With harmonic transition-state theory on RPBE//rev-vdW-DF2, we obtain for the splitting of surface-bound HCOOH into surface-bound COOH and one hydrogen adatom on ruthenium (0001) precovered with methylcyclopentadienyl at an areal density of 1.9 nm⁻² (lateral cell area: 1.59 nm²) a log10(kf/s⁻¹) at 200 °C of 7.8, a log10(kf/s⁻¹) at 300 °C of 8.6, a log10(kf/s⁻¹) at 400 °C of 9.2 and a log10 of the reverse rate constant in s⁻¹ at 300 °C, per site at unit coverages of 2.9.
Calculations on dissolved In in TiSi2 (Cmcm) (rich limits set by the pure elements or spontaneous vacancies, ignoring other compounds) with optB86b-vdW on r2SCAN geometries (remark: not checked against measurements; a lower, disordered structure isn't counted; this route is in doubt) yield an activation energy for interstitial diffusion at equilibrium under Ti-rich conditions, referenced to the most stable site of 7.24 eV and an activation energy for interstitial diffusion at equilibrium under Si-rich conditions, referenced to the most stable site of 6.39 eV.
With DFT (r2SCAN), we obtain for an O atom (neighbours Ga at 1.85 Å (which has 4 O), Ga at 1.92 Å (4 O), Ga at 1.97 Å (4 O); 1.42 Å from the defect) at an O vacancy (charge +2; the missing O was bonded to 3 Ga; nearest metals Ga at 2.0 Å, Ga at 2.2 Å, Ga at 2.2 Å, Ga at 3.1 Å and Ga at 3.6 Å) in a-GaZnO (Ga:Zn = 5:1) (remark: not checked against measurements; a learned potential made the glass; without the cell's charged background, about 0.2 eV higher per unit of positive charge; with the core hole its sign may differ) an initial-state chemical shift of the O 1s binding energy from its mean in the defect-free film of 0.89 eV and an initial-state contribution to the O 1s binding energy shift, referenced to the same atom with no defect present of 1.47 eV.
With RPBE, we obtain for CrSi2 (P6222) (C40 structure, in tension along [2-1-10], other stresses relaxed) (remark: not checked against measurements) a nominal tensile strain at the stress maximum of 17.5 %.
Calculations on the band of the symmetric C-H stretch of CH3 bonded to Si (3 modes per cell) at the reacting site before the step O-SiMe3* + SiH(NMe2)3 → O-SiH(NMe2)2* + SiMe3(NMe2) (earlier: SiMe3(NMe2) binds at O-H and loses NMe2 as HNMe2) on α-cristobalite SiO2(101) surface with 4.9 single silanol groups per nm² (A_cell = 1.6 nm²) with rev-vdW-DF2 (remark: not checked against measurements) yield an infrared intensity I⊥ (per cell, field perpendicular to the surface plane) of 2.5 km/mol.
With LAK on r2SCAN geometries, we obtain for an O atom (bonded to 2 Ga and 2 Zn; 3.59 Å from the defect) at an O vacancy (charge 0; the missing O was bonded to 1 Ga and 2 Zn; nearest metals Zn at 1.4 Å, Ga at 1.7 Å, Zn at 1.9 Å, Ga at 3.1 Å and Ga at 3.4 Å) in a-GaZnO (Ga:Zn = 1:1) (remark: such values missed their lab check; a learned potential made the glass) a ¹⁷O quadrupole coupling C_Q (eQV_zz/h) of 2.24 MHz.
Calculations on a Ta atom (in a molecule with no bond to the surface; bonded to 4 N) of intact adsorbed Ta(NtBu)(NEt2)3 on β-Si3N4(0001) with 6.0 NH2 and 6.0 NH per nm² (coverage 0.67 per nm²) with r2SCAN ΔSCF on r2SCAN+rVV10 geometries (remark: not checked against measurements; less sure for a transition metal in a compound) yield a core-level Ta 4f7/2 binding-energy shift (relative to Ta bonded to 4 N in gaseous Ta(NtBu)(NEt2)3) of -0.57 eV, an initial-state part of the Ta 4f7/2 shift (relative to Ta bonded to 4 N in gaseous Ta(NtBu)(NEt2)3) of 0.10 eV and a final-state (screening) part of the Ta 4f7/2 shift (relative to Ta bonded to 4 N in gaseous Ta(NtBu)(NEt2)3) of -0.67 eV.
Calculations on HCHO(ads) → CH2(ads) + O(ads) on Mo(110) at a C6H6 precoverage of 1.7 nm⁻² (lateral cell area: 1.75 nm²) with RPBE//rev-vdW-DF2 yield an activation barrier relative to the adsorbed reactant of 0.52 eV and a reverse reaction barrier with respect to separately adsorbed products of 2.06 eV.
With B2GP-PLYP-D3(BJ)//ωB97X-D3(BJ), we obtain for the gas-phase dissociative ionization e⁻ + In(OH)(Me-amd)2 → In(OH)(Me-amd)⁺ + Me-amd + 2 e⁻ (Me-amd: N,N'-dimethylacetamidinato) (remark: not checked against measurements) a thermochemical reaction threshold ΔE(0 K) of 9.55 eV.
With DFT-LDA, we obtain for a (001)-oriented BaTiO3/BaZrO3 perovskite superlattice (1 and 1 cation planes in turn, stress-free, space group Pmc21, pseudocubic axes a ≤ b, single domain at 0 K and fixed strain) (remark: the same calculation in r2SCAN+rVV10 missed its lab check; the cell is polar, so this may be a frozen ferroelectric's response) a k value normal to the layers between fields of ±1 MV/cm of 56.9, an electric-field-induced polarisation along the stacking direction at 1 MV/cm of 4.95 μC/cm2 and a Wst (1 MV/cm, E ⊥ layers) of 2.43 J/cm³.
With HSE06-D3(BJ)//r2SCAN+rVV10, we obtain for the ligand transfer O* + COCl2 → O-COCl* + Cl*, which hands Cl to a top Al atom (originally bonded to 3 O) on amorphous Al2O3 with an unpassivated surface (A = 1.11 nm² per surface cell) (remark: not checked against measurements; one patch of a glass that a learned potential made) a binding energy of the reactant on the surface before reaction (negative if bound) of -1.65 eV and a reaction energy relative to the separated reactants, at the most favorable site found of -3.02 eV.
With LAK on r2SCAN geometries, we obtain for an O atom (bonded to 3 Ga and 1 Zn; to 3 Ga without the defect; 2.62 Å from the defect) at interstitial H (charge -1; as H on metal; nearest metals Ga at 1.6 Å, Zn at 2.7 Å, Ga at 3.1 Å, Ga at 3.2 Å and Zn at 3.3 Å) in amorphous In-Ga-Zn-O (In:Ga:Zn = 1:4:1) (remark: such values missed their lab check; a learned potential made the glass; usually not the lowest form at this charge) a ¹⁷O quadrupole coupling C_Q (eQV_zz/h) of -3.04 MHz.
With HSE06-D3(BJ)//r2SCAN+rVV10, we obtain for the etch step *SH + *SH → *S + H2S(g) (H2S forming from SH and a neighbouring SH; once the site has reacted with 2 HCl) on bare zinc-blende ZnS(110) (1.22 nm² cell) (remark: not checked against measurements; a higher saddle may lie on the way; a spin crossing wasn't calculated; the initial surface may have a lower form; the path doesn't form the gaseous product; the saddle covers only a later part of the step) an activation energy of 1.51 eV.
Calculations on a C atom (in C4H10Al; bonded to 2 H, C and Al; one of 2 alike) of the adsorbed product of the step O-H* + AlEt3 → O-AlEt2* + C2H6 on amorphous Ta2O5 with 4.7 OH per nm² (coverage 0.79 per nm²) with PBEsol ΔSCF on r2SCAN+rVV10 geometries (remark: not checked against measurements; one small patch, and a learned potential made the glass; the surface is metastable, as it has a lower form; the product may have lower forms) yield a C 1s core-level shift vs. C bonded to 2 H, C and Al in gas-phase Al(C2H5)3 of -1.90 eV.
With HISS, we obtain for a-In-Y-O (In:Y = 5:1) containing an H_i defect (EF − E_CBM = 0, Δμ = 0 with respect to ½H2) (remark: a learned potential made the glass; not checked against measurements) a σ(E_f) over sites, q = +1 of 0.29 eV and a site-to-site spread (1σ) in the formation energy of the -1 state with only the hydride counted for the -1 state of 0.41 eV.
Calculations on a surface Ni atom (bonded to 5 Si, and to Ta of the adsorbate; level with the adsorbate-free surface's top heavy atom) beside reacted Ta(NMe2)5 (split into C8H24N4Ta (on Ni and Si) and C2H6N (on Ni and Si)) on clean NiSi(010) surface (indexed in Pnma with b as the shortest axis) (coverage = 0.44/nm2) with RPBE ΔSCF on r2SCAN+rVV10 geometries (remark: its lab check passed, but had no case like this; the thin slab distorts; the surface is metastable, as it has a lower form; other products may be lower) yield a Ni 2p3/2 CLS relative to the substrate component of -0.38 eV.
With r2SCAN+rVV10, we obtain for MgCp2 adsorbed on bare In0.5Ga0.5As(110) (associative (non-dissociative) adsorption at 0.69 nm⁻²) (remark: partly dissociated, with a bond stretched by over 18%; the alloy is an ordered stand-in) an adsorption-induced deformation energy of the surface of 0.61 eV, an adsorbate strain energy (distortion/interaction analysis) of 1.71 eV, an interaction energy of adsorbate and substrate frozen in their adsorbed geometries of -3.32 eV and a non-local van der Waals contribution to the adsorption energy of -0.55 eV.
With harmonic transition-state theory on RPBE//rev-vdW-DF2, we obtain for the surface reaction Rh(acac)2(ads) + O(ads) → Rh(CH3C(O)CHC(CH2)O)(acac)(ads) + OH(ads) on Rh(100) (acac: acetylacetonate) a lg(kf/s⁻¹) at 200 °C, site-normalised, unit coverages of 5.3, a lg(kf/s⁻¹) at 300 °C, site-normalised, unit coverages of 6.4, a lg(kf/s⁻¹) at 400 °C, site-normalised, unit coverages of 7.2 and a log10 of the reverse rate constant in s⁻¹ at 300 °C, per site at unit coverages of 2.1.
With r2SCAN with semicore states, we obtain for an O atom (bonded to 3 In and 1 Zn at 2.06 to 2.55 Å) in melt-quenched amorphous InGaZnO4 (quench rate 3 K/ps) (defect-free, melt-quenched sample 6) (remark: such values missed their lab check; a learned potential made the glass) a ¹⁷O quadrupole coupling C_Q (eQV_zz/h) of 1.75 MHz.
Calculations on an O atom (bonded to 4 In; 3.27 Å from the defect) at an O vacancy (charge +2; the missing O was bonded to 1 In, 1 Ga and 1 Zn; nearest metals In at 2.2 Å, Ga at 2.5 Å, Zn at 2.7 Å, Zn at 2.7 Å and In at 3.5 Å) in amorphous In-Ga-Zn oxide (In:Ga:Zn = 3:2:1) with DFT (r2SCAN) (remark: not checked against measurements; a learned potential made the glass; without the cell's charged background, about 0.2 eV higher per unit of positive charge; with the core hole its sign may differ) yield an initial-state chemical shift of the O 1s binding energy from its mean in the defect-free film of 0.17 eV and an initial-state contribution to the O 1s binding energy shift, referenced to the same atom with no defect present of 0.18 eV.
With RPBE on r2SCAN geometries, we obtain for interstitial Rh in amorphous W39Si23N38 (initially placed in the largest voids and relaxed, averaged over sites) (remark: not checked against measurements; a learned potential made the glass; an estimate, as the glass settled further at some sites; the glass settled further at some sites) a solution energy referenced to bulk Rh of 0.01 eV.
With RPBE on r2SCAN+rVV10 geometries, we obtain for a shorted capacitor of polar (Pca21) Hf0.5Zr0.5O2 (001) between Si-ended CoSi2(001) electrodes (8 cation planes thick, ordered alloy, fluorite-type CoSi2 strained to fit the film, abrupt single-domain model, polarization counted from cubic fluorite, with 1/2 F added for each outermost cation at its top interface, polarized toward the top interface) (remark: not checked against measurements; the electrode is strained by up to 5.1%) a shift in the top-electrode electron injection barrier, referenced to the stoichiometric interface of 0.01 eV.
Calculations on the reaction As4(g) → As4* (adsorption of a growth species) on bare (110) face of GaP (lateral cell size 1.25 nm²) with r2SCAN+rVV10 yield a shortest bond from the adsorbed As to the surface's Ga of 3.05 Å.
Calculations on the complex formed by fluorine at an interstitial site and a scandium-on-gallium substitution (F_{i}–Sc_{Ga}) in GaN (total spin moment of 1 μB in the 0 charge state and 0 μB in the -1 charge state) with hybrid DFT (HSE06) (remark: one charge is never the lowest (negative U); such barriers missed their lab check, and real ones can be far lower) yield a classical e⁻ capture barrier (CCD curve crossing, q_initial = 0) of 0.16 eV.
Calculations on the reaction Co(CO)3(NO)(g) + 4 SiH3Cl(g) → CoSi2(s) + 2 SiCl2(g) + 3 CO(g) + 6 H2(g) + NO(g) with optB88-vdW//rev-vdW-DF2 (remark: this method missed its lab check, putting depositions too far uphill) yield an electronic energy of reaction of 4.93 eV, a reaction free energy at 200 °C with each gas at 1 bar of 0.31 eV, a reaction free energy at 300 °C with each gas at 1 bar of -0.54 eV and a reaction free energy at 400 °C with each gas at 1 bar of -1.40 eV.
Calculations on interstitial H in amorphous In-Zn oxide (In:Zn = 1:1) (162-atom sample no. 1) with HISS + transition-state theory with r2SCAN prefactors (remark: a learned potential made the glass; the activation energy is too high, to judge by measurements) yield a base-10 logarithm of the diffusivity prefactor D0 in cm²/s in the +1 charge state, 100–400 °C of -1.4.
Calculations on a freestanding (101) thin film (t = 2.96 nm) of Pt2Si (I4/mmm) (slab of 27 atomic planes cleaved to leave Pt 0.82 Å above the underlying Si plane on each face, conduction along [1-1-1] at 300 K) with DFT (r2SCAN) (remark: not checked against measurements) yield a width-normalized ballistic conductance of 17.9 G₀/nm, an area-normalized ballistic conductance of 0.470 ×10¹⁵ S/m², a Sharvin conductance per unit area relative to the bulk value of 0.584 and a (σ/τ)/(σ/τ)_bulk at equal constant τ of 0.440.
Calculations on an O atom (bonded to 4 In; 3.83 Å from the defect) at interstitial H (charge -1; as H on metal; nearest metals In at 1.8 Å, In at 2.1 Å, In at 2.8 Å, Ga at 3.1 Å and In at 3.2 Å) in amorphous In-Ga-Zn oxide (In:Ga:Zn = 2:1:1) with HSE06 on r2SCAN geometries (remark: such values missed their lab check; a learned potential made the glass; usually not the lowest form at this charge) yield a ¹⁷O quadrupole coupling C_Q (eQV_zz/h) of -3.22 MHz.
Calculations on the pre-reaction complex for the gas-phase abstraction reaction Ga(C2H5)3 + F → Ga(CH3CH)(C2H5)2 + HF (spin doublet) with PBE0-D3(BJ)//ωB97X-D3(BJ) (remark: not checked against measurements) yield a relative enthalpy at 298 K (vs. separated reactants) of -306.9 kJ mol⁻¹.
Calculations on Al(N(CH3)2)2(dmap) adsorbed on Al/Cu-terminated η2-CuAl(001) (axes b < c < a) (dmap: 1-dimethylamino-2-propoxide) with rev-vdW-DF2 (remark: this method missed its lab check) yield an Ead (negative = bound) of -3.33 eV and a formation energy E_f with respect to solid aluminum and gaseous CH4, H2O, NH3 and H2 of 2.98 eV.
Calculations on Ruddlesden-Popper Sr5Ti4O13 with 4 Sr replaced by Pb per 2 formula units (lowest-energy arrangement among those sampled, no residual stress, space group P-1, a ≤ b on the ideal RP lattice, single domain, 0 K, constant-strain conditions) with DFT (PBEsol) (remark: the same calculation in r2SCAN+rVV10 missed its lab check) yield an isotropic average of the static dielectric tensor of 186, a static κ along the a axis of 298, a static permittivity in the b direction of 55.9 and a static relative permittivity along the c axis of 205.
Calculations on a phosphorus-on-selenium substitution (P_{Se}) in ZnSe (total spin moment of 1 μB in the 0 charge state and 0 μB in the -1 charge state) with hybrid DFT (HSE06) (remark: such values missed their lab check) yield an effective harmonic phonon energy of the q = 0 potential energy curve in the 0/-1 configuration coordinate diagram of 14 meV, an energy released on relaxing charge state -1 from the equilibrium geometry of charge state 0 to its own of 0.37 eV, a Huang–Rhys factor on the q = -1 potential energy surface, starting from the q = 0 structure of 16, an effective harmonic phonon energy of the q = -1 potential energy curve in the 0/-1 configuration coordinate diagram of 22 meV and a PL band width W(0 K) for electron capture by the 0 state of 0.23 eV.